First-principles data

According to transition-state theory on rev-vdW-DF2//r2SCAN+rVV10 (no better than guessing on published processes), the initial uptake of HfCl4 after the inhibitor 1-hexyne (100 Pa; a full layer wherever it stays) on bare W(110) versus amorphous SiO2 with 4.1 OH per nm² (precursor at 10 Pa) (remark: this method missed its lab check on sticking probabilities; first steps on ideal surfaces, not a film's selectivity; one patch of a glass that a learned potential made; the limits are for a further step that takes 1 s or no time; the slab has a lower form; this approach missed its lab check on selectivity; uptake on W(110) is rough) has a lower bound on log10 of the ratio of uptake rates, W(110) to SiO₂, at 150 °C of -34.7, a lower bound on log10 of the ratio of uptake rates, W(110) to SiO₂, at 250 °C of -31.1, a lower bound on log10 of the ratio of uptake rates, W(110) to SiO₂, at 350 °C of -28.3, an upper estimate of log10 of the uptake rate on W(110) relative to SiO₂ at 150 °C of -28.4, an upper estimate of log10 of the uptake rate on W(110) relative to SiO₂ at 250 °C of -23.5 and an upper estimate of log10 of the uptake rate on W(110) relative to SiO₂ at 350 °C of -19.7.
At the dielectric-dependent range-separated hybrid r2SCAN level, an adatom of P on free-standing monolayer 2H-WSe2 shows a most stable charge state for EF at midgap of 0.00 e, an upper end of the range of stable charges of 1 e and a lower limit of the stable charge-state range of -1 e.
At the HSE06+D3(BJ)//r2SCAN+rVV10 level, a 6-atom Cu cluster on Si(111), with one CH3 on each top Si atom (lowest form found, unreacted with the surface) (remark: the same calculation in r2SCAN+rVV10 missed its lab check; an atom lies within the surface; includes the cost of raising sunken adatoms to the surface) shows an energy gain per atom on clustering of isolated adatoms (positive if clustering is favorable) of 0.01 eV.
According to r2SCAN+rVV10//rev-vdW-DF2, the formation of Mo* and F* from MoF* on the Mo(110) surface with C preadsorbed at an areal density of 8.9 nm⁻² (1.12 nm² cell) (remark: this method puts whole depositions too far uphill; the surface itself rearranges; the layer rearranges into a higher form than its reference, and a lower one may exist; the layer rearranges into a lower form than its reference; the layer has a lower arrangement that the search missed; may include a further rebuilding of the surface) has a ΔEr (each adsorbed species calculated separately) of -0.24 eV.
According to r2SCAN+rVV10, tricarbonyl(trimethylenemethane)ruthenium adsorbed on a full inhibitor layer of 3-hexyne (bound by hexyne → C6H9* + H*; 2.6 per nm²), less one molecule per cell, on bare C54-TiSi₂(001) slab (1.57 nm² cell) (remark: the slab has a lower form) has a closest approach of the molecule's O to any surface Ti atom of 2.31 Å, a Ru height of the precursor above the pristine layer's top heavy atom of 0.8 Å and a q_Bader of the adsorbed molecule of -0.15 e.
According to ωB97M-V//ωB97X-D3(BJ), an intermediate of the gas-phase ligand exchange TiCl4 + AlI3 → TiCl3I + AlClI2 (singlet, with both the old and the new bonds) (remark: not checked against measurements) has a ΔH_298 with respect to the isolated reactants of -41.3 kJ/mol.
According to PBEsol on HSE06 geometries, the mean line of the regular O atoms inside the amorphous In3GaZn2O8 in a stack of amorphous In₃GaZn₂O₈ with an amorphous Al₂O₃ overlayer (remark: one small model of the interface) has a spread (standard deviation) of initial-state 1s core-level shifts among oxygen atoms of 0.36 eV.
At the HSE06 ΔSCF on r2SCAN+rVV10 geometries level, a B atom (in BCl2; bonded to 2 Cl, and to N of the surface) of reacted BCl3 (split into BCl2 (on N) and Cl (on Ga)) on clean GaN(10-10) surface (coverage 1.01 per nm²) (remark: its lab check passed, but had no case like this; other products may be lower; less sure, as electrons probably drifted into a level that the hole pulls down) shows a B 1s binding energy (referenced to the vacuum level of the adsorbate-free surface, calibrated to one measured line) of 197.68 eV.